{"compound": "B2NP", "space_group": "P3m1", "system": "(11-20) surface, 8.6 Å film", "method": "PET-MAD-S 1.6 (machine-learned potential)", "surface formation energy [J m⁻²]": 0.01}
{"compound": "TaSiC2", "space_group": "R3m", "method": "GGA-PBEsol", "ΔH_f [eV per atom]": 0.11}
{"compound": "Zr5C2N3", "space_group": "C2/m", "method": "PET-MAD-S 1.6 (machine-learned potential)", "VRH shear modulus G [GPa]": 157.1, "Hill-averaged Young's modulus [GPa]": 378.8, "ν_H": 0.206, "v_L (polycrystal) [km s⁻¹]": 7.823, "transverse elastic wave velocity in the polycrystal [km s⁻¹]": 4.762, "elastic Debye temperature θ_D [K]": 674.5}
{"compound": "Cs2AgCuO2", "space_group": "C2/m", "system": "(010) slab, 5.9 Å thick film", "method": "GGA-PBE", "surface formation energy [J m⁻²]": 0.15}